Calculations on Dy2O2(SO4) (No. 15) with the Bethe-Salpeter equation for an X-ray absorption spectrum (on r²SCAN's bands) (remark: at one of O's 3 sites) yield a BSE absorption cross-section at the first O K-edge peak of 2.57 Mb. Calculations on KCrO3F (No. 1) (element: O, site: O2) with the Bethe-Salpeter equation for an X-ray absorption spectrum (on r²SCAN's bands) (remark: at one of O's 6 sites) yield a BSE absorption cross-section at the first O K-edge peak of 3.04 Mb.